Computed values

orthorhombic intermetallic ZrAuAl (space group Amm2) by DFT-PBEsol (remark: doubtful: it relaxed to a cell whose proportions differ from the given one's by over 8%) => DOS near E<sub>F</sub> (about ±0.4 eV) 0.621 states/eV per atom
cubic intermetallic NbRu<sub>2</sub>Mn (space group Fm-3m) by DFT-r2SCAN (remark: doubtful: the average over energy may be far from the value at the Fermi level itself, and can even change the other way) => DOS near E<sub>F</sub> (about ±0.4 eV) 0.619 states/eV per atom
tetragonal barium calcium gallium oxide Ba<sub>2</sub>CaGaO (space group P4/mmm) by DFT-HSE06 => DOS near E<sub>F</sub> (about ±0.4 eV) 0.374 states/eV per atom, largest normal-mode wavenumber at the simulation cell's Brillouin-zone center 392.1 1/cm
orthorhombic ordered MnFeHf<sub>0.5</sub>Zr<sub>0.5</sub>Si<sub>2</sub> (space group C222) by DFT-r2SCAN => DOS near E<sub>F</sub> (about ±0.4 eV) 0.422 states/eV per atom, spin polarisation near the Fermi level 17.41 %, largest atomic spin magnetic moment 2.821 μB
Ti2AgAl8 (space group P4/mmm) by DFT-r2SCAN => DOS near E<sub>F</sub> (about ±0.4 eV) 0.378 states/eV per atom
tetragonal intermetallic RuPd<sub>2</sub>Al<sub>3</sub> (space group P4/mmm) by DFT (LDA) => DOS near E<sub>F</sub> (about ±0.4 eV) 0.298 states/eV per atom
trigonal CSi<sub>3</sub> (space group P3m1), under 6 GPa pressure by GFN1-xTB (tight binding) => DOS near E<sub>F</sub> (about ±0.4 eV) 0.264 states/eV per atom
Zr5MoC2N4 (space group P-6m2) by r²SCAN+SOC => DOS near E<sub>F</sub> (about ±0.4 eV) 0.338 states/eV per atom
triclinic Al<sub>3</sub>GeIn<sub>3</sub>Sc<sub>3</sub>Sn<sub>2</sub> (space group P-1) by r²SCAN+SOC => DOS near E<sub>F</sub> (about ±0.4 eV) 0.402 states/eV per atom
monoclinic ordered Sc<sub>2</sub>Hf<sub>0.5</sub>Ti<sub>0.5</sub>Ir<sub>3</sub> (space group C2/m) by r²SCAN+SOC => DOS near E<sub>F</sub> (about ±0.4 eV) 0.447 states/eV per atom
monoclinic intermetallic Ca<sub>2</sub>MgPd<sub>2</sub> (space group C2/m) by r²SCAN+D3(BJ) => DOS near E<sub>F</sub> (about ±0.4 eV) 0.400 states/eV per atom
orthorhombic intermetallic Hf<sub>6</sub>Ag<sub>5</sub>Au (space group Cmm2) by DFT-r2SCAN => DOS near E<sub>F</sub> (about ±0.4 eV) 0.475 states/eV per atom
orthorhombic zirconium titanium vanadium arsenide Zr<sub>2</sub>TiVAs<sub>2</sub> (space group Immm) by DFT-r2SCAN => DOS near E<sub>F</sub> (about ±0.4 eV) 0.470 states/eV per atom, largest normal-mode wavenumber at the simulation cell's Brillouin-zone center 322.5 1/cm
LaCrO4 (space group No. 88) by vdW-DF2 => DOS near E<sub>F</sub> (about ±0.4 eV) 0.373 states/eV per atom, spin polarisation near the Fermi level 98.73 %, largest atomic spin magnetic moment 0.860 μB
FePd3 (space group R-3m) by DFT-HSE06 => DOS near E<sub>F</sub> (about ±0.4 eV) 0.373 states/eV per atom, spin polarisation near the Fermi level -36.61 %, largest atomic spin magnetic moment 3.846 μB [experimental value: FePd3 (Pm-3m): ordered moment = 3 μB (for Fe, atomically ordered, neutron diffraction)]
Ti4Ta4SiGe3 (space group Amm2), -1.2% biaxial strain in the (100) plane by DFT-r2SCAN => DOS near E<sub>F</sub> (about ±0.4 eV) 0.556 states/eV per atom, strain energy 6.029 meV per atom, average in-plane stress (tensile positive) -4.863 GPa
In3GaSb2As6 (space group P3m1), on the lattice of In3GaAl2As6 by MS-B86bl => DOS near E<sub>F</sub> (about ±0.4 eV) 0.283 states/eV per atom
Ag3Ga3S3Te2Se (space group P31m), on the lattice of In3Ga3S3Te2Se by rev-vdW-DF2 => DOS near E<sub>F</sub> (about ±0.4 eV) 0.488 states/eV per atom
orthorhombic Ba<sub>2</sub>Ge<sub>4</sub>Pt<sub>2</sub>SbSn (space group Amm2) by LAK (remark: doubtful: the average over energy may be far from the value at the Fermi level itself, and can even change the other way) => DOS near E<sub>F</sub> (about ±0.4 eV) 0.318 states/eV per atom
tetragonal intermetallic Ta<sub>2</sub>Nb<sub>2</sub>Co (space group I4/mmm) by DFT-HSE06 => DOS near E<sub>F</sub> (about ±0.4 eV) 0.635 states/eV per atom
trigonal hafnium titanium carbide HfTi<sub>2</sub>C<sub>3</sub> (space group P-3m1) by AM05 => DOS near E<sub>F</sub> (about ±0.4 eV) 0.139 states/eV per atom
InB5Sb6 (space group P3m1) by DFT (LDA) => DOS near E<sub>F</sub> (about ±0.4 eV) 0.243 states/eV per atom
trigonal intermetallic Fe<sub>2</sub>Al<sub>3</sub> (space group P-3m1) by HISS => DOS near E<sub>F</sub> (about ±0.4 eV) 0.202 states/eV per atom, largest atomic spin magnetic moment 2.808 μB
tetragonal GeSi<sub>7</sub>VW<sub>3</sub> (space group P4mm) by DFT-r2SCAN => DOS near E<sub>F</sub> (about ±0.4 eV) 0.218 states/eV per atom